Crystal	Symmetry	Theory	Remark	Energy of mixing ΔE_mix (reference states: CdS and HgS, both in space group Fm-3m) [meV per atom]
Cd3HgS4	Pm-3m	r²SCAN+rVV10	doubtful: the cell and its end members may not have kept one structure	5.465
CdHg3S4	Pm-3m, cubic	DFT-r2SCAN	doubtful: the cell and its end members may not have kept one structure	4.849